DFT results

Mn-Ag-Au compound MnAg4Au5 (P4/mmm, tetragonal) | r2SCAN | mean Bader charge (Mn): 1.04 e | mean Bader charge (Ag): 0.21 e | mean Bader charge (Au): -0.37 e